Simulation summary

compound & space group & case & method & remark & adsorption energy of H$_{2}$O at a cation site [eV] \\
\hline
NiCaSi$_{2}$O$_{6}$ & No. 15 & (110) face, on: cation & DFT (r2SCAN) & with the H2O split & -2.03 \\